Simulation summary

orthorhombic MnFeAl₁₂ [Amm2, no. 38], neutral Al vacancy defect (next to 9 Al and 2 Mn), 28-atom supercell, referenced to the pure elements / PBEsol / defect formation enthalpy ΔHf 2.0 eV
tetragonal Mg₁₄InBi [P4/mmm, no. 123], neutral interstitial Mg, 32-atom supercell, referenced to the pure elements / AM05 (remark: doubtful: it includes the strain energy of another functional's geometry) / defect formation enthalpy ΔHf 2.0 eV
rhombohedral SrCaZrPbO₆ [R3, no. 146] / HSE06 (remark: doubtful) / hole effective mass (harmonic mean over directions) 1.526 mₑ
orthorhombic LaPd₂Au [Pmma, no. 51], (001)-oriented surface, 6.8 Å slab / PBEsol / DOS near EF (about ±0.2 eV) 0.552 states/eV per atom